Task: estimate the DFT-r2SCAN result for RhAsTe (space group P213) (carriers: holes, per-atom: 0.05).
Answer: superconducting critical temperature Tc at a hole concentration of 0.05 per atom in r2SCAN 4.6 K, r2SCAN-based critical temperature for superconductivity in anisotropic theory under p-type doping of 0.05 holes per atom 5.0 K, λ (r2SCAN, 0.05 holes/atom) 0.61 and ω_log (r2SCAN, 0.05 holes/atom) 17.8 meV

Task: estimate the DFT-r2SCAN result for MoAs2Te2 (space group P3m1) (carriers: holes, per-atom: 0.05).
Answer: superconducting critical temperature Tc at a hole concentration of 0.05 per atom in r2SCAN 0.0 K, r2SCAN-based critical temperature for superconductivity in anisotropic theory under p-type doping of 0.05 holes per atom 0.0 K, λ (r2SCAN, 0.05 holes/atom) 0.12 and ω_log (r2SCAN, 0.05 holes/atom) 9.9 meV

Task: estimate the DFT-r2SCAN result for GeSb2Te4 (space group C2/m) (carriers: holes, per-atom: 0.05).
Answer: superconducting critical temperature Tc at a hole concentration of 0.05 per atom in r2SCAN 0.8 K, r2SCAN-based critical temperature for superconductivity in anisotropic theory under p-type doping of 0.05 holes per atom 0.8 K, λ (r2SCAN, 0.05 holes/atom) 0.46 and ω_log (r2SCAN, 0.05 holes/atom) 8.5 meV

Q: What does DFT-r2SCAN give for CdAs2 (space group I4122) (carriers: holes, per-atom: 0.05)?
A: The superconducting critical temperature Tc at a hole concentration of 0.05 per atom in r2SCAN is 0.0 K, the r2SCAN-based critical temperature for superconductivity in anisotropic theory under p-type doping of 0.05 holes per atom is 0.0 K, the λ (r2SCAN, 0.05 holes/atom) is 0.29 and the ω_log (r2SCAN, 0.05 holes/atom) is 10.4 meV.